{"formula": "amorphous In-Ga-Zn-O (In:Ga:Zn = 4:2:3)", "case": "In atom (neighbours O at 2.15, 2.15, 2.19, 2.23, 2.25 and 2.27 Å; nearest metal Zn at 3.03 Å; 4.32 Å from the defect) at an O vacancy (charge +1; the missing O was bonded to 1 In, 1 Ga and 1 Zn; nearest metals In at 1.5 Å, Zn at 2.1 Å, Zn at 2.8 Å, Ga at 3.2 Å and Ga at 3.4 Å)", "xc": "LAK on r²SCAN geometries", "remark": "not checked against measurements; a learned potential made the glass; the isotropic part lacks core polarization; this form is never the stable one in HSE06", "isotropic ¹¹⁵In hyperfine coupling [MHz]": 51.1, "principal ¹¹⁵In hyperfine value (smallest in size) [MHz]": 50.1, "principal ¹¹⁵In hyperfine value (middle in size) [MHz]": 51.0, "principal ¹¹⁵In hyperfine value (largest in size) [MHz]": 52.1}
{"formula": "amorphous In-Ga-Zn-O (In:Ga:Zn = 3:1:2)", "case": "In atom (neighbours O at 2.11, 2.12, 2.16, 2.19, 2.21 and 2.24 Å; nearest metal In at 3.13 Å; 4.6 Å from the defect) at an O vacancy (charge +1; the missing O was bonded to 2 In and 1 Ga; nearest metals Ga at 1.7 Å, In at 2.2 Å, In at 2.4 Å, Ga at 3.2 Å and Zn at 3.4 Å)", "xc": "HSE06 on r²SCAN geometries", "remark": "not checked against measurements; a learned potential made the glass; it may ionize in a larger cell; this method's Ga and In couplings were 30 to 70% too small in two measured radicals; the isotropic part lacks core polarization; this form is never the stable one in HSE06", "isotropic ¹¹⁵In hyperfine coupling [MHz]": 66.5, "principal ¹¹⁵In hyperfine value (smallest in size) [MHz]": 62.2, "principal ¹¹⁵In hyperfine value (middle in size) [MHz]": 62.6, "principal ¹¹⁵In hyperfine value (largest in size) [MHz]": 74.7}
{"formula": "InGaZnO4 (amorphous)", "case": "In atom (neighbours O at 2.06, 2.10, 2.18, 2.22 and 2.26 Å; nearest metal Zn at 3.11 Å; 4.61 Å from the defect) at an O vacancy (charge +1; the missing O was bonded to 3 In and 1 Zn; nearest metals Zn at 1.8 Å, In at 2.0 Å, In at 2.3 Å, In at 2.5 Å and Ga at 3.6 Å)", "xc": "HSE06 on r²SCAN geometries", "remark": "not checked against measurements; a learned potential made the glass; this method's Ga and In couplings were 30 to 70% too small in two measured radicals; the isotropic part lacks core polarization; this form is never the stable one in HSE06", "isotropic ¹¹⁵In hyperfine coupling [MHz]": 143, "principal ¹¹⁵In hyperfine value (smallest in size) [MHz]": 140, "principal ¹¹⁵In hyperfine value (middle in size) [MHz]": 140, "principal ¹¹⁵In hyperfine value (largest in size) [MHz]": 149}
{"formula": "amorphous InZnO_x (In/Zn = 1/5)", "case": "In atom (neighbours O at 2.04, 2.08, 2.12 and 2.13 Å; nearest metal Zn at 3.07 Å; 2.02 Å from the defect) at an O vacancy (charge +1; the missing O was bonded to 3 In; nearest metals In at 2.0 Å, In at 2.0 Å, In at 2.2 Å, Zn at 3.2 Å and Zn at 3.2 Å)", "xc": "DFT (r2SCAN)", "remark": "not checked against measurements; a learned potential made the glass; it may ionize in a larger cell; this method's Ga and In couplings were 30 to 70% too small in two measured radicals; the isotropic part lacks core polarization; this form is never the stable one in HSE06", "isotropic ¹¹⁵In hyperfine coupling [MHz]": 192, "principal ¹¹⁵In hyperfine value (smallest in size) [MHz]": 182, "principal ¹¹⁵In hyperfine value (middle in size) [MHz]": 184, "principal ¹¹⁵In hyperfine value (largest in size) [MHz]": 211}
{"formula": "amorphous InGaO_x (In/Ga = 1/1)", "case": "In atom (neighbours O at 2.05, 2.09, 2.12, 2.18 and 2.19 Å; nearest metal Ga at 3.12 Å; 4.66 Å from the defect) at an O vacancy (charge +1; the missing O was bonded to 3 Ga; nearest metals Ga at 1.8 Å, Ga at 2.5 Å, Ga at 2.7 Å, In at 3.0 Å and Ga at 3.3 Å)", "xc": "LAK on r²SCAN geometries", "remark": "not checked against measurements; a learned potential made the glass; it may ionize in a larger cell; the isotropic part lacks core polarization; this form is never the stable one in HSE06", "isotropic ¹¹⁵In hyperfine coupling [MHz]": 161, "principal ¹¹⁵In hyperfine value (smallest in size) [MHz]": 158, "principal ¹¹⁵In hyperfine value (middle in size) [MHz]": 158, "principal ¹¹⁵In hyperfine value (largest in size) [MHz]": 168}
{"formula": "amorphous In-Zn oxide (In:Zn = 1:1)", "case": "In atom (neighbours O at 2.12, 2.13, 2.20 and 2.21 Å; nearest metal Zn at 3.02 Å; 1.86 Å from the defect) with the most spin in its sphere at an O vacancy (charge +1; the missing O was bonded to 2 In and 1 Zn; nearest metals In at 1.9 Å, In at 2.0 Å, Zn at 2.1 Å, Zn at 3.4 Å and Zn at 3.4 Å)", "xc": "HSE06 on r²SCAN geometries", "remark": "not checked against measurements; a learned potential made the glass; it may ionize in a larger cell; this method's Ga and In couplings were 30 to 70% too small in two measured radicals; the isotropic part lacks core polarization; this form is never the stable one in HSE06", "isotropic ¹¹⁵In hyperfine coupling [MHz]": 3217, "principal ¹¹⁵In hyperfine value (smallest in size) [MHz]": 3141, "principal ¹¹⁵In hyperfine value (middle in size) [MHz]": 3143, "principal ¹¹⁵In hyperfine value (largest in size) [MHz]": 3365}
{"formula": "amorphous InZnO_x (In/Zn = 1/3)", "case": "In atom (neighbours O at 2.07, 2.10, 2.21, 2.21 and 2.27 Å; nearest metal Zn at 3.37 Å; 4.42 Å from the defect) at an O vacancy (charge +1; the missing O was bonded to 2 In and 2 Zn; nearest metals In at 1.8 Å, In at 2.3 Å, Zn at 2.5 Å, Zn at 2.9 Å and Zn at 2.9 Å)", "xc": "HSE06 on r²SCAN geometries", "remark": "not checked against measurements; a learned potential made the glass; it may ionize in a larger cell; this method's Ga and In couplings were 30 to 70% too small in two measured radicals; the isotropic part lacks core polarization; this form is never the stable one in HSE06", "isotropic ¹¹⁵In hyperfine coupling [MHz]": 72.2, "principal ¹¹⁵In hyperfine value (smallest in size) [MHz]": 71.5, "principal ¹¹⁵In hyperfine value (middle in size) [MHz]": 71.8, "principal ¹¹⁵In hyperfine value (largest in size) [MHz]": 73.1}
{"formula": "amorphous In-Ga-Zn-O (In:Ga:Zn = 1:1:2)", "case": "In atom (neighbours O at 2.04, 2.10, 2.10, 2.25 and 2.37 Å; nearest metal Ga at 2.97 Å; 2.33 Å from the defect) at an O vacancy (charge +1; the missing O was bonded to 1 In and 2 Ga; nearest metals Ga at 1.8 Å, Ga at 1.8 Å, In at 2.3 Å, Zn at 3.1 Å and Ga at 3.4 Å)", "xc": "HSE06 on r²SCAN geometries", "remark": "not checked against measurements; a learned potential made the glass; this method's Ga and In couplings were 30 to 70% too small in two measured radicals; the isotropic part lacks core polarization; this form is never the stable one in HSE06", "isotropic ¹¹⁵In hyperfine coupling [MHz]": -8.8, "principal ¹¹⁵In hyperfine value (smallest in size) [MHz]": 8.1, "principal ¹¹⁵In hyperfine value (middle in size) [MHz]": -16.3, "principal ¹¹⁵In hyperfine value (largest in size) [MHz]": -18.2}
{"formula": "amorphous In-Ga-Zn-O (In:Ga:Zn = 1:3:2)", "case": "In atom (neighbours O at 2.09, 2.10, 2.22, 2.42 and 2.47 Å; nearest metal Zn at 3.14 Å; 2.26 Å from the defect) with the most spin in its sphere at an O vacancy (charge +1; the missing O was bonded to 1 In, 1 Ga and 1 Zn; nearest metals In at 2.3 Å, Zn at 2.3 Å, Ga at 2.6 Å, Zn at 3.2 Å and Ga at 3.6 Å)", "xc": "DFT (r2SCAN)", "remark": "not checked against measurements; a learned potential made the glass; it may ionize in a larger cell; this method's Ga and In couplings were 30 to 70% too small in two measured radicals; the isotropic part lacks core polarization; this form is never the stable one in HSE06", "isotropic ¹¹⁵In hyperfine coupling [MHz]": 2252, "principal ¹¹⁵In hyperfine value (smallest in size) [MHz]": 2195, "principal ¹¹⁵In hyperfine value (middle in size) [MHz]": 2202, "principal ¹¹⁵In hyperfine value (largest in size) [MHz]": 2359}
{"formula": "amorphous In-Ga-Zn-O (In:Ga:Zn = 4:1:1)", "case": "In atom (neighbours O at 2.17, 2.19, 2.19, 2.27, 2.29 and 2.33 Å; nearest metal Zn at 2.89 Å; 4.27 Å from the defect) at an O vacancy (charge +1; the missing O was bonded to 3 In; nearest metals In at 1.8 Å, In at 2.3 Å, In at 2.7 Å, In at 3.8 Å and In at 3.9 Å)", "xc": "DFT (r2SCAN)", "remark": "not checked against measurements; a learned potential made the glass; it may ionize in a larger cell; this method's Ga and In couplings were 30 to 70% too small in two measured radicals; the isotropic part lacks core polarization; this form is never the stable one in HSE06", "isotropic ¹¹⁵In hyperfine coupling [MHz]": 268, "principal ¹¹⁵In hyperfine value (smallest in size) [MHz]": 266, "principal ¹¹⁵In hyperfine value (middle in size) [MHz]": 266, "principal ¹¹⁵In hyperfine value (largest in size) [MHz]": 270}
{"formula": "amorphous In-Ga-Zn-O (In:Ga:Zn = 3:1:1)", "case": "In atom (neighbours O at 2.06, 2.13, 2.14, 2.16 and 2.31 Å; nearest metal Zn at 3.05 Å; 4.32 Å from the defect) at an O vacancy (charge +1; the missing O was bonded to 2 In and 2 Zn; nearest metals Zn at 1.7 Å, In at 2.1 Å, Zn at 2.3 Å, In at 2.4 Å and In at 3.8 Å)", "xc": "HSE06 on r²SCAN geometries", "remark": "not checked against measurements; a learned potential made the glass; it may ionize in a larger cell; this method's Ga and In couplings were 30 to 70% too small in two measured radicals; the isotropic part lacks core polarization; this form is never the stable one in HSE06", "isotropic ¹¹⁵In hyperfine coupling [MHz]": 91.0, "principal ¹¹⁵In hyperfine value (smallest in size) [MHz]": 88.0, "principal ¹¹⁵In hyperfine value (middle in size) [MHz]": 89.0, "principal ¹¹⁵In hyperfine value (largest in size) [MHz]": 96.0}
{"formula": "amorphous In-Zn oxide (In:Zn = 5:1)", "case": "In atom (neighbours O at 2.05, 2.14, 2.20, 2.26 and 2.32 Å; nearest metal In at 3.29 Å; 3.48 Å from the defect) at an O vacancy (charge +1; the missing O was bonded to 3 In; nearest metals In at 2.3 Å, In at 2.4 Å, In at 2.8 Å, In at 3.0 Å and In at 3.2 Å)", "xc": "LAK on r²SCAN geometries", "remark": "not checked against measurements; a learned potential made the glass; it may ionize in a larger cell; the isotropic part lacks core polarization; this form is never the stable one in HSE06", "isotropic ¹¹⁵In hyperfine coupling [MHz]": 128, "principal ¹¹⁵In hyperfine value (smallest in size) [MHz]": 126, "principal ¹¹⁵In hyperfine value (middle in size) [MHz]": 127, "principal ¹¹⁵In hyperfine value (largest in size) [MHz]": 130}
{"formula": "amorphous In-Ga-Zn-O (In:Ga:Zn = 2:3:1)", "case": "In atom (neighbours O at 2.10, 2.11, 2.16, 2.18 and 2.22 Å; nearest metal Ga at 3.14 Å; 2.83 Å from the defect) at interstitial H (charge 0; as H on metal; nearest metals Zn at 1.9 Å, Zn at 1.9 Å, In at 2.8 Å, In at 3.0 Å and Ga at 3.2 Å)", "xc": "DFT (r2SCAN)", "remark": "a learned potential made the glass; this method's Ga and In couplings were 30 to 70% too small in two measured radicals; the isotropic part lacks core polarization; this form is never the stable one in HSE06", "isotropic ¹¹⁵In hyperfine coupling [MHz]": -28.2, "principal ¹¹⁵In hyperfine value (smallest in size) [MHz]": -27.2, "principal ¹¹⁵In hyperfine value (middle in size) [MHz]": -28.7, "principal ¹¹⁵In hyperfine value (largest in size) [MHz]": -28.8}
{"formula": "amorphous In-Ga-Zn oxide (In:Ga:Zn = 1:2:1)", "case": "In atom (neighbours O at 2.10, 2.11, 2.12, 2.16 and 2.21 Å; nearest metal Zn at 2.92 Å; 2.45 Å from the defect) at an O vacancy (charge +1; the missing O was bonded to 1 In, 2 Ga and 1 Zn; nearest metals Ga at 1.8 Å, Zn at 2.3 Å, Ga at 2.4 Å, In at 2.5 Å and Ga at 3.6 Å)", "xc": "HSE06 on r²SCAN geometries", "remark": "not checked against measurements; a learned potential made the glass; this method's Ga and In couplings were 30 to 70% too small in two measured radicals; the isotropic part lacks core polarization; this form is never the stable one in HSE06", "isotropic ¹¹⁵In hyperfine coupling [MHz]": 90.0, "principal ¹¹⁵In hyperfine value (smallest in size) [MHz]": 83.0, "principal ¹¹⁵In hyperfine value (middle in size) [MHz]": 84.0, "principal ¹¹⁵In hyperfine value (largest in size) [MHz]": 104}
{"formula": "amorphous In-Ga-Zn-O (In:Ga:Zn = 3:2:1)", "case": "In atom (neighbours O at 2.10, 2.11, 2.12, 2.14 and 2.23 Å; nearest metal Ga at 3.05 Å; 2.47 Å from the defect) at interstitial H (charge 0; as H on metal; nearest metals Ga at 1.9 Å, In at 2.4 Å, In at 2.5 Å, In at 2.6 Å and Ga at 2.9 Å)", "xc": "LAK on r²SCAN geometries", "remark": "a learned potential made the glass; the isotropic part lacks core polarization; this form is never the stable one in HSE06", "isotropic ¹¹⁵In hyperfine coupling [MHz]": -123, "principal ¹¹⁵In hyperfine value (smallest in size) [MHz]": -120, "principal ¹¹⁵In hyperfine value (middle in size) [MHz]": -123, "principal ¹¹⁵In hyperfine value (largest in size) [MHz]": -125}
{"formula": "amorphous In-Ga-Zn-O (In:Ga:Zn = 2:1:2)", "case": "In atom (neighbours O at 2.08, 2.13, 2.25 and 2.35 Å; nearest metal Zn at 3.19 Å; 2.1 Å from the defect) with the most spin in its sphere at an O vacancy (charge +1; the missing O was bonded to 3 In; nearest metals In at 2.1 Å, In at 2.2 Å, In at 2.6 Å, In at 3.3 Å and Zn at 3.5 Å)", "xc": "HSE06 on r²SCAN geometries", "remark": "not checked against measurements; a learned potential made the glass; this method's Ga and In couplings were 30 to 70% too small in two measured radicals; the isotropic part lacks core polarization; this form is never the stable one in HSE06", "isotropic ¹¹⁵In hyperfine coupling [MHz]": 3271, "principal ¹¹⁵In hyperfine value (smallest in size) [MHz]": 3182, "principal ¹¹⁵In hyperfine value (middle in size) [MHz]": 3183, "principal ¹¹⁵In hyperfine value (largest in size) [MHz]": 3447}
{"formula": "amorphous In-Ga-Zn-O (In:Ga:Zn = 1:4:1)", "case": "In atom (neighbours O at 2.03, 2.12, 2.24 and 2.25 Å; nearest metal Ga at 3.11 Å; 1.9 Å from the defect) at an O vacancy (charge +1; the missing O was bonded to 1 In and 1 Ga; nearest metals Ga at 1.9 Å, In at 1.9 Å, Ga at 2.7 Å, Zn at 3.0 Å and Ga at 3.6 Å)", "xc": "DFT (r2SCAN)", "remark": "not checked against measurements; a learned potential made the glass; this method's Ga and In couplings were 30 to 70% too small in two measured radicals; the isotropic part lacks core polarization; this form is never the stable one in HSE06", "isotropic ¹¹⁵In hyperfine coupling [MHz]": 1690, "principal ¹¹⁵In hyperfine value (smallest in size) [MHz]": 1629, "principal ¹¹⁵In hyperfine value (middle in size) [MHz]": 1632, "principal ¹¹⁵In hyperfine value (largest in size) [MHz]": 1808}
{"formula": "amorphous In-Ga-Zn oxide (In:Ga:Zn = 5:1:3)", "case": "In atom (neighbours O at 2.10, 2.13, 2.16, 2.17 and 2.37 Å; nearest metal Zn at 3.14 Å; 4.16 Å from the defect) at an O vacancy (charge +1; the missing O was bonded to 3 In and 1 Zn; nearest metals Zn at 1.8 Å, In at 2.1 Å, In at 2.2 Å, In at 2.8 Å and Zn at 3.0 Å)", "xc": "DFT (r2SCAN)", "remark": "not checked against measurements; a learned potential made the glass; it may ionize in a larger cell; this method's Ga and In couplings were 30 to 70% too small in two measured radicals; the isotropic part lacks core polarization; this form is never the stable one in HSE06", "isotropic ¹¹⁵In hyperfine coupling [MHz]": 175, "principal ¹¹⁵In hyperfine value (smallest in size) [MHz]": 173, "principal ¹¹⁵In hyperfine value (middle in size) [MHz]": 174, "principal ¹¹⁵In hyperfine value (largest in size) [MHz]": 178}
{"formula": "amorphous In-Ga-Zn-O (In:Ga:Zn = 2:1:3)", "case": "In atom (neighbours O at 2.15, 2.17, 2.20 and 2.23 Å; nearest metal Zn at 3.13 Å; 2.0 Å from the defect) with the most spin in its sphere at an O vacancy holding one H (charge 0; as H on metal; the missing O was bonded to 2 In and 2 Zn; nearest metals Zn at 1.9 Å, In at 2.0 Å, Zn at 2.0 Å, In at 2.5 Å and In at 3.5 Å)", "xc": "LAK on r²SCAN geometries", "remark": "not checked against measurements; a learned potential made the glass; it may ionize in a larger cell; the isotropic part lacks core polarization; this form is never the stable one in HSE06", "isotropic ¹¹⁵In hyperfine coupling [MHz]": 5365, "principal ¹¹⁵In hyperfine value (smallest in size) [MHz]": 5286, "principal ¹¹⁵In hyperfine value (middle in size) [MHz]": 5293, "principal ¹¹⁵In hyperfine value (largest in size) [MHz]": 5515}
{"formula": "amorphous In-Ga-Zn-O (In:Ga:Zn = 10:1:1)", "case": "In atom (neighbours O at 2.11, 2.14, 2.25, 2.34, 2.38 and 2.41 Å; nearest metal Ga at 3.17 Å; 5.49 Å from the defect) at an O vacancy (charge +1; the missing O was bonded to 3 In and 1 Zn; nearest metals In at 2.2 Å, In at 2.2 Å, Zn at 2.7 Å, In at 2.8 Å and Zn at 3.7 Å)", "xc": "HSE06 on r²SCAN geometries", "remark": "not checked against measurements; a learned potential made the glass; this method's Ga and In couplings were 30 to 70% too small in two measured radicals; the isotropic part lacks core polarization; this form is never the stable one in HSE06", "isotropic ¹¹⁵In hyperfine coupling [MHz]": 73.9, "principal ¹¹⁵In hyperfine value (smallest in size) [MHz]": 73.0, "principal ¹¹⁵In hyperfine value (middle in size) [MHz]": 73.2, "principal ¹¹⁵In hyperfine value (largest in size) [MHz]": 75.5}
{"formula": "amorphous In2O3", "case": "In atom (neighbours O at 2.04, 2.10, 2.10 and 2.32 Å; nearest metal In at 3.16 Å; 1.62 Å from the defect) at an O vacancy holding one H (charge 0; as H on metal; the missing O was bonded to 3 In; nearest metals In at 1.6 Å, In at 2.1 Å, In at 2.4 Å, In at 3.1 Å and In at 3.8 Å)", "xc": "DFT (r2SCAN)", "remark": "not checked against measurements; a learned potential made the glass; this method's Ga and In couplings were 30 to 70% too small in two measured radicals; the isotropic part lacks core polarization; this form is never the stable one in HSE06", "isotropic ¹¹⁵In hyperfine coupling [MHz]": 1273, "principal ¹¹⁵In hyperfine value (smallest in size) [MHz]": 1222, "principal ¹¹⁵In hyperfine value (middle in size) [MHz]": 1228, "principal ¹¹⁵In hyperfine value (largest in size) [MHz]": 1368}
{"formula": "amorphous InGaO_x (In/Ga = 3/1)", "case": "In atom (neighbours O at 2.03, 2.09, 2.13 and 2.24 Å; nearest metal In at 2.90 Å; 2.02 Å from the defect) at an O vacancy holding one H (charge 0; as H on metal; the missing O was bonded to 2 In and 1 Ga; nearest metals In at 2.0 Å, In at 2.1 Å, In at 3.4 Å, In at 3.5 Å and In at 3.7 Å)", "xc": "HSE06 on r²SCAN geometries", "remark": "not checked against measurements; a learned potential made the glass; this method's Ga and In couplings were 30 to 70% too small in two measured radicals; the isotropic part lacks core polarization; this form is never the stable one in HSE06", "isotropic ¹¹⁵In hyperfine coupling [MHz]": 1489, "principal ¹¹⁵In hyperfine value (smallest in size) [MHz]": 1419, "principal ¹¹⁵In hyperfine value (middle in size) [MHz]": 1424, "principal ¹¹⁵In hyperfine value (largest in size) [MHz]": 1623}
{"formula": "amorphous In-Ga-Zn-O (In:Ga:Zn = 2:1:1)", "case": "In atom (neighbours O at 2.01, 2.07, 2.12, 2.25 and 2.29 Å; nearest metal Zn at 3.10 Å; 1.98 Å from the defect) at an O vacancy (charge +1; the missing O was bonded to 3 In and 1 Ga; nearest metals In at 1.9 Å, In at 2.0 Å, Ga at 2.4 Å, In at 2.8 Å and Zn at 3.3 Å)", "xc": "DFT (r2SCAN)", "remark": "not checked against measurements; a learned potential made the glass; it may ionize in a larger cell; this method's Ga and In couplings were 30 to 70% too small in two measured radicals; the isotropic part lacks core polarization; this form is never the stable one in HSE06", "isotropic ¹¹⁵In hyperfine coupling [MHz]": 267, "principal ¹¹⁵In hyperfine value (smallest in size) [MHz]": 248, "principal ¹¹⁵In hyperfine value (middle in size) [MHz]": 251, "principal ¹¹⁵In hyperfine value (largest in size) [MHz]": 303}
{"formula": "amorphous InZnO_x (In/Zn = 1/2)", "case": "In atom (neighbours O at 2.12, 2.13, 2.13, 2.15 and 2.16 Å; nearest metal Zn at 2.93 Å; 2.58 Å from the defect) at an O vacancy (charge +1; the missing O was bonded to 2 In and 2 Zn; nearest metals Zn at 2.1 Å, Zn at 2.2 Å, In at 2.3 Å, In at 2.6 Å and Zn at 3.3 Å)", "xc": "HSE06 on r²SCAN geometries", "remark": "not checked against measurements; a learned potential made the glass; it may ionize in a larger cell; this method's Ga and In couplings were 30 to 70% too small in two measured radicals; the isotropic part lacks core polarization; this form is never the stable one in HSE06", "isotropic ¹¹⁵In hyperfine coupling [MHz]": 60.0, "principal ¹¹⁵In hyperfine value (smallest in size) [MHz]": 58.1, "principal ¹¹⁵In hyperfine value (middle in size) [MHz]": 58.6, "principal ¹¹⁵In hyperfine value (largest in size) [MHz]": 63.4}